| Formula | Symmetry | Functional | Heat of formation [eV atom⁻¹] |
|---|---|---|---|
| Au2SiS4 | C2/m | r2SCAN+rVV10 | -0.3 |
| La4Cu2O4Se3 | Amm2 | r2SCAN+rVV10 | -2.7 |
| Nb2Sr2Ba2O9 | P6_3/m | r2SCANh | -3.2 |
| scandium borate (ScBO3) | R32 | r2SCAN | -3.2 |